First-principles data

At the HSE06-D3(BJ)//r2SCAN+rVV10 level, the reaction Hf* + 4 F* + 2 CF3COOH(g) → Hf vacancy + HfF2(CF3COO)2(g) + 2 HF(g) at a top Hf atom (originally bonded to 6 F; already out on the surface, 6.3 Å from its lattice site) on fluorinated m-HfO$_{2}$($\bar{1}$11) with 18.3 F/nm² (in a rebuilt form of the surface, 1.31 nm² cell) (remark: r2SCAN+rVV10 missed its lab check on which materials etch; the surface has many rebuilt forms, and lower ones may exist; the surface is metastable, as it has a lower form) shows an overall reaction energy per atom removed of 2.87 eV.
At the RPBE//r2SCAN+rVV10 level, the reaction Al* + 3 F* + DME(g) → Al vacancy + AlF3(DME)(g) (DME = 1,2-dimethoxyethane) at a top Al atom (originally bonded to 6 F) on α-AlF3(01-12) at its sixfold site (1.92 nm² cell) (remark: not checked against measurements) shows an overall reaction energy per atom removed of 2.42 eV.
At the HSE06-D3(BJ)//r2SCAN+rVV10 level, the reaction Ti* + 4 F* + 3 SiH4(g) → Ti vacancy + TiH3F(g) + 3 SiH3F(g) at a top Ti atom (originally bonded to 4 O and 2 F) on (101) facet of anatase TiO$_{2}$, fluorinated with 10.3 F per nm² (1.16 nm² cell) (remark: r2SCAN+rVV10 missed its lab check on which materials etch) shows an overall reaction energy per atom removed of 6.72 eV.
According to ωB97M-V//r2SCAN+rVV10, the etch reaction HfF4(s) + 2 iPrOH(g) → HfF2(OiPr)2(g) + 2 HF(g) of HfF$_{4}$ (bulk) (C2/c) (remark: only r2SCAN+rVV10 has a lab check's verdict) has an overall reaction energy per atom removed of 3.45 eV.
At the ωB97M-V//r2SCAN+rVV10 level, the etch reaction GaF3(s) + 3 H(Me2amd)(g) → Ga(Me2amd)3(g) + 3 HF(g) (Me2amd = N,N'-dimethylacetamidinate) of GaF$_{3}$ (bulk) (R-3c) (remark: only r2SCAN+rVV10 has a lab check's verdict) shows an overall reaction energy per atom removed of 2.86 eV.
According to rev-vdW-DF2//r2SCAN+rVV10, the reaction Ga* + 3 F* + 2 NH3(g) → Ga vacancy + GaF(NH2)2(g) + 2 HF(g) at a top Ga atom (originally bonded to 3 F and 2 O) on fluorinated β-phase Ga$_{2}$O$_{3}$(010) with 11.6 F per square nanometre (1.37 nm² cell) (remark: r2SCAN+rVV10 missed its lab check on which materials etch; the surface is metastable, as it has a lower form) has an overall reaction energy per atom removed of 4.66 eV.
According to rev-vdW-DF2//r2SCAN+rVV10, the reaction Sn* + 4 F* + 3 SiBr4(g) → Sn vacancy + SnFBr3(g) + 3 SiFBr3(g) at a top Sn atom (originally bonded to 5 O and 1 F) on fluorinated rutile SnO2(110), with 9.3 F per nm² (1.29 nm² cell) (remark: r2SCAN+rVV10 missed its lab check on which materials etch; sensitive to the slab's thickness) has an overall reaction energy per atom removed of 1.56 eV.
According to RPBE//r2SCAN+rVV10, the reaction Sc* + 3 F* + 2 CH3COOH(g) → Sc vacancy + ScF(CH3COO)2(g) + 2 HF(g) at a top Sc atom (originally bonded to 5 F) on fivefold site of ScF$_{3}$(100) (1.62 nm² cell) (remark: r2SCAN+rVV10 missed its lab check on which materials etch; includes a rearrangement of the surface; the vacancy's form may be peculiar to r2SCAN+rVV10) has an overall reaction energy per atom removed of 4.41 eV.
According to r2SCAN+rVV10, the reaction Pb* + 2 F* + SiBr4(g) → Pb vacancy + PbFBr(g) + SiFBr3(g) at a top Pb atom (originally bonded to 7 F) on β-PbF$_{2}$ (111) facet (1.35 nm² cell) (remark: this method missed its lab check on which materials etch; may include a rearrangement of the surface; the vacancy's form may be peculiar to r2SCAN+rVV10) has an overall reaction energy per atom removed of 1.71 eV.
At the RPBE//r2SCAN+rVV10 level, the reaction In* + 3 F* + THF(g) → In vacancy + InF3(THF)(g) at a top In atom (originally bonded to 6 F) on InF3(01-12) (1.17 nm² cell) (remark: not checked against measurements) shows an overall reaction energy per atom removed of 2.47 eV.
According to RPBE//r2SCAN+rVV10, the etch reaction SnF4(s) + 2 HCOOH(g) → SnF2(HCOO)2(g) + 2 HF(g) of bulk SnF4 (I4/mmm) (remark: only r2SCAN+rVV10 has a lab check's verdict) has an overall reaction energy per atom removed of 0.19 eV.
According to rev-vdW-DF2//r2SCAN+rVV10, the reaction Fe* + 3 F* + Hhfac(g) → Fe vacancy + FeF2(hfac)(g) + HF(g) at a top Fe atom (originally bonded to 5 F) on fivefold site of FeF$_{3}$(01$\bar{1}$2) (1.33 nm² cell) (remark: r2SCAN+rVV10 missed its lab check on which materials etch) has an overall reaction energy per atom removed of 3.19 eV.
At the r2SCAN+rVV10 level, the reaction In* + 3 F* + 2 PEt3(g) → In vacancy + InF3(PEt3)2(g) at a top In atom (originally bonded to 3 O and 3 F) on fluorinated In$_{2}$O$_{3}$(111) surface of the bixbyite phase at a F coverage of 3.4 nm⁻² (1.78 nm² cell) (remark: not checked against measurements) shows an overall reaction energy per atom removed of 3.50 eV.
According to RPBE//r2SCAN+rVV10, the reaction Hf* + 4 F* + SiH4(g) → Hf vacancy + HfHF3(g) + SiH3F(g) at a top Hf atom (originally bonded to 6 F) on HfOF$_{2}$ in amorphous form (1.39 nm² cell) (remark: r2SCAN+rVV10 missed its lab check on which materials etch; one site of one small amorphous model) has an overall reaction energy per atom removed of 1.78 eV.
At the rev-vdW-DF2//r2SCAN+rVV10 level, the etch reaction MgF2(s) + Htfac(g) → MgF(tfac)(g) + HF(g) (tfac = trifluoroacetylacetonate) of bulk MgF2 (P42/mnm) (remark: only r2SCAN+rVV10 has a lab check's verdict) shows an overall reaction energy per atom removed of 3.09 eV.
At the HSE06-D3(BJ)//r2SCAN+rVV10 level, the reaction Co* + 2 Cl* + 2 HNMe2(g) → Co vacancy + Co(NMe2)2(g) + 2 HCl(g) at a top Co atom (originally bonded to 5 Cl) on CoCl$_{2}$(10$\bar{1}$4) slab (1.49 nm² cell) (remark: r2SCAN+rVV10 missed its lab check on which materials etch) shows an overall reaction energy per atom removed of 5.39 eV.
At the RPBE//r2SCAN+rVV10 level, the etch reaction 1/2 Cu2O(s) + HCl(g) + CO(g) → CuCl(CO)(g) + 0.5 H2O(g) of bulk Cu2O (Pn-3m) (remark: only r2SCAN+rVV10 has a lab check's verdict) shows an overall reaction energy per atom removed of -1.04 eV.
According to r2SCAN+rVV10, the reaction Mn* + 2 Cl* + 2 HI(g) → Mn vacancy + MnI2(g) + 2 HCl(g) at a top Mn atom (originally bonded to 5 Cl) on MnCl$_{2}$(10$\bar{1}$4) slab (1.58 nm² cell) (remark: this method missed its lab check on which materials etch) has an overall reaction energy per atom removed of 2.58 eV.
At the r2SCAN+rVV10 level, the etch reaction CuCl2(s) + iPrOH(g) → CuCl(OiPr)(g) + HCl(g) of CuCl$_{2}$ (bulk) (C2/m) shows an overall reaction energy per atom removed of 2.49 eV.
At the r2SCAN+rVV10 level, the etch reaction ZnF2(s) + 2 CH3CN(g) → ZnF2(CH3CN)2(g) of ZnF$_{2}$ (bulk) (P42/mnm) shows an overall reaction energy per atom removed of 1.58 eV.
According to ωB97M-V//r2SCAN+rVV10, the reaction Ca* + 2 F* + pyridine(g) → Ca vacancy + CaF2(py)(g) (py = pyridine) at a top Ca atom (originally bonded to 7 F) on CaF2(111) (1.52 nm² cell) (remark: not checked against measurements) has an overall reaction energy per atom removed of 5.54 eV.
At the r2SCAN+rVV10 level, the etch reaction LaCl3(s) + 3 HCOOH(g) → La(HCOO)3(g) + 3 HCl(g) of bulk LaCl3 (P63/m) shows an overall reaction energy per atom removed of 3.14 eV.
At the HSE06-D3(BJ)//r2SCAN+rVV10 level, the reaction Ni* + 2 F* + 2 C2H6(g) → Ni vacancy + Ni(C2H5)2(g) + 2 HF(g) at a top Ni atom (originally bonded to 5 F) on NiF$_{2}$(110) slab (1.20 nm² cell) (remark: r2SCAN+rVV10 missed its lab check on which materials etch) shows an overall reaction energy per atom removed of 7.34 eV.
At the HSE06-D3(BJ)//r2SCAN+rVV10 level, the etch reaction ZrF4(s) + N2H4(g) → ZrF4(N2H4)(g) of ZrF$_{4}$ (bulk) (C2/c) (remark: only r2SCAN+rVV10 has a lab check's verdict) shows an overall reaction energy per atom removed of 1.26 eV.
According to ωB97M-V//r2SCAN+rVV10, the reaction Al* + 3 HCl(g) + DME(g) → Al vacancy holding 3 H + AlCl3(DME)(g) (DME = 1,2-dimethoxyethane) at a top Al atom (originally bonded to 3 O) on clean α-Al$_{2}$O$_{3}$(0001) surface (1.37 nm² cell) (remark: not checked against measurements) has an overall reaction energy per atom removed of -2.73 eV.